RhSbS (Pca2_1) by r2SCAN meta-GGA -> electrons per atom (filled shells, S 3p) 4.5, band centre from the valence band top (filled shells, S 3p) -3.74 eV